{"compound": "SiF(ads) on CoSi2(110), mixed Co–Si termination", "system": "1.21 nm² cell", "method": "rev-vdW-DF2", "remark": "at best metastable in rev-vdW-DF2", "Φ at 12.4 adsorbates per nm² [eV]": 6.73, "q_Bader per adsorbate (average, 12.4 nm⁻²) [e]": 0.11}
{"compound": "Al(100) substrate with a pseudomorphic V coating", "system": "3 monolayers", "method": "r2SCAN+rVV10", "vacuum level relative to the Fermi level [eV]": 3.75, "minimum first-layer–substrate Al distance [angstrom]": 2.69, "layer-resolved Hirshfeld spin moment per atom of the top layer, absolute value [Bohr magnetons]": 1.33, "first moment of the top layer's d-projected DOS relative to EF [eV]": 0.78}
{"compound": "N(CH3)2(ads) on CoSi(100), mixed Co–Si termination", "system": "1.17 nm² cell", "method": "rev-vdW-DF2", "remark": "the surface itself rearranges; a forced packing, past saturation", "Φ at 6.8 adsorbates per nm² [eV]": 3.23, "q_Bader per adsorbate (average, 6.8 nm⁻²) [e]": -0.60}
{"compound": "Co", "space_group": "Fm-3m", "system": "free-standing 1.2 nm thick (111) film, 6 atomic layers", "method": "r2SCAN on rescaled PBEsol geometries", "remark": "this method missed its lab check on elements' work functions", "workfunction ϕ [eV]": 5.10}